Computed values

Calculations on the Ti + Se system (two neutral atoms in free space) (lowest-lying state found, classical elastic scattering, repulsive part of the interaction, vs. relative kinetic energy) with scalar-relativistic r2SCAN (remark: not checked against measurements) yield a momentum-transfer cross section (at 100 eV) of 3.89 Å², a momentum-transfer cross section (at 300 eV) of 2.36 Å², a momentum-transfer cross section (at 1000 eV) of 1.18 Å² and a momentum-transfer cross section (at 3000 eV) of 0.585 Å².